{"compound": "CuGaTe4Zn2", "space_group": "#121", "system": "(100) in-plane biaxial strain of +0.8%", "method": "Hartree-Fock", "lowest zone-centre optic mode frequency (negative when imaginary) [cm^-1]": 59.36}
{"compound": "Al3CuIrNi", "space_group": "#99", "method": "HSE12", "lowest zone-centre optic mode frequency (negative when imaginary) [cm^-1]": 108.1}